TPSS gives the (10-10) surface of wurtzite AlN (space group P63mc) (13.5 Å film) (remark: doubtful: it includes the strain energy of another functional's geometry) a surface energy of 2.27 J/m².